Ba2Pt3RhO12 (R-3m, #166) by r²SCAN => magnetic polarization J 0.24 T, P(E_F) -100 %
RaCe2MnS5 (I4/mcm) by r²SCAN => magnetic polarization J 0.11 T
K2InCrF6 (Pmmn, #59) by r2SCAN+U => magnetic polarization J 0.19 T
Ni2Pd4Cu3 (C2/m, #12) by r²SCAN => magnetic polarization J 0.20 T, P(E_F) -52 %
Zr2Co3Zn (R-3m, #166) by r²SCAN => magnetic polarization J 0.50 T, P(E_F) -22 %
TlNi(BO3)2 (R-3, #148) by r2SCAN+U => magnetic polarization J 0.12 T
Ca2PtInO6 (P21/c) by r²SCAN => magnetic polarization J 0.085 T, P(E_F) -55 %
NaTlMn2I8 (P-3, #147) by r2SCAN+U+rVV10 => magnetic polarization J 0.20 T, P(E_F) 100 %
MnPaSi2O8 (I-4m2, #119) by r2SCAN+U => magnetic polarization J 0.34 T, P(E_F) 52 %
Y2NiRh4As3 (P-4m2, #115) by r²SCAN => magnetic polarization J 0.048 T, P(E_F) -31 %
Ba2CoB6O12 (R-3, #148) by r2SCAN+U => magnetic polarization J 0.15 T
HfVZn4 (F-43m, #216) by r²SCAN => magnetic polarization J 0.36 T, P(E_F) -36 %